With SG4, we obtain for tetragonal GaAl4Sb2As3 (I-4m2) a directional harmonic mean hole mass ⟨1/m_h*⟩⁻¹ of 0.181 m0, a shear modulus (VRH average) of 33.72 GPa, an isotropic Young's modulus in the Voigt–Reuss–Hill (VRH) scheme of 86.23 GPa, a C11 of 118.0 GPa and a C12 of 29.21 GPa. Calculations on trigonal GaInCr2O8 (P-3m1) with DFT (r2SCAN) yield a directional harmonic mean hole mass ⟨1/m_h*⟩⁻¹ of 1.197 m0. With DFT (LDA), we obtain for monoclinic Ti4NbMo3Fe4 (P2/m) (at 8 GPa) an electronic DOS in a window of about ±0.4 eV centered on the Fermi energy of 1.075 states/eV per atom. With mBEEF, we obtain for TaGe (Cmmm) a cell volume per atom of 18.3 Å3/atom.